NiSePS₂ (space group C2) / PBE+D3(BJ) / mean interlayer spacing ⟨d⟩ 6.225 Å
Nb₂AlC MAX phase, Mo_{Nb} center, 1 in every 16 substituted / DFT (PBE) / near-Fermi-level density of states (DOS, window half-width ≈ 0.4 eV) 0.380 states/eV per atom
monoclinic hafnium(IV) oxide (space group P2₁/c), Zr_{Hf} center, 12.5% Zr doping / HSE06@PBE / calculated maximum gap around the Fermi energy 5.816 eV / calculated E_gap (HOMO-LUMO) 5.816 eV [experiment: undoped HfO2 (monoclinic, P21/c): band gap 5.7 eV]
SnSi₂Ge₃ (space group P3m1) / PET-OMAD-S (machine-learned potential) / elastic stiffness coefficient c44 26.75 GPa
Ge₂Si (space group C2/c), (001) surface, 16.2 Å slab, dangling bonds saturated with H / r2SCAN meta-GGA / EA 3.5 eV
SiSn (space group F-43m), (110) surface, 10.7 Å film, hydrogen-capped / HSE06@PBE / calculated direct gap E_g,dir 1.633 eV
rh-diindium trioxide, (0001) surface, t_film = 4.8 Å / HSE06@PBE / calculated direct gap E_g,dir 2.688 eV [experiment: In2O3 (Ia-3): optical gap 3.75 eV (undoped)]
MnCdV₂O₇ (space group C2) / optB86b-vdW (remark: not the ground state) / net magnetization 0.5 μB per atom